CoCu2Sn4 (space group C2/m)
functional: DFT (LDA)
density of states within about 0.2 eV of the Fermi level: 0.376 states/eV per atom

BaNiS2O8 (space group R-3), fixed BaNiSe2O8 cell
functional: DFT (r2SCAN)
net magnetic moment: 0.17 μB/atom

Hf6PtAl2 (space group P-62m)
functional: DFT (r2SCAN)
reflectance at 589 nm: 49.09 %
refractive index at 589 nm: 3.790
extinction coefficient at 589 nm: 2.615
refractive index at 193 nm: 1.618

La2PtAs2 (space group P63/mmc)
functional: DFT-PBEsol
formation energy: -1.40 eV/atom

ordered NaMgAs0.5P0.5 (space group P-4m2)
functional: vdW-DF-C09
mean electron effective mass: 0.12 m_e

Mg2VSb3 (space group Cmcm)
functional: DFT (r2SCAN)
remark: doubtful: a missing or small moment may come from starting with too little spin, or none
formation energy: 0.00 eV/atom

CsHgN3O6 (space group R3), under biaxial strain of -4.5% in the (0001) plane, other dimensions fixed
functional: PBEsol+D3(BJ)
remark: doubtful
hole mass (harmonic mean over directions): 1.210 m_e

gamma-lead tetragermanate
functional: OFR2
remark: doubtful
mean electron effective mass: 1.30 m_e